With DFT-r2SCAN, we obtain for ZrPtNi₄ (F4̄3m) a density of states within about 0.4 eV of the Fermi energy of 1.004 states/eV per atom.
Calculations on Co4Se5S3 (R3) with DFT-r2SCAN yield a density of states within about 0.4 eV of the Fermi energy of 0.747 states/eV per atom.
With HSE03, we obtain for silicon replacing germanium (site 3 of 3) in ScMn₆Ge₆ (P6/mmm) (1 of 18 replaced) (remark: doubtful: the cells may be in different spin or electronic states, so their differences needn't come from the stated change) a density of states within about 0.4 eV of the Fermi energy of 0.448 states/eV per atom, a spin polarisation near the Fermi level of -35.27 %, a total spin magnetic moment of the cell of 54.47 μB and a maximum spin magnetic moment on a single atom of 3.531 μB.
With DFT-r2SCAN, we obtain for nickel replacing arsenic in Sc₄AsTe₃ (Cmmm) (1 of 4 replaced) a density of states within about 0.4 eV of the Fermi energy of 0.502 states/eV per atom.
With DFT-HSE06, we obtain for a neutral nickel self-interstitial in Ni₂In₂Bi (P3m1) (supercell size: 30 atoms) a density of states within about 0.4 eV of the Fermi energy of 0.350 states/eV per atom.
Calculations on LuSi (P2₁/m) with optPBE-vdW yield a density of states within about 0.4 eV of the Fermi energy of 0.473 states/eV per atom.
Calculations on ScZrFeGe2 (C2/m) with DFT-HSE06 yield a density of states within about 0.4 eV of the Fermi energy of 0.450 states/eV per atom.
With DFT-PBEsol, we obtain for scandium replacing hafnium (16-fold site) in HfCr₃ (C2/m) (1 of 9 replaced) a density of states within about 0.4 eV of the Fermi energy of 0.832 states/eV per atom.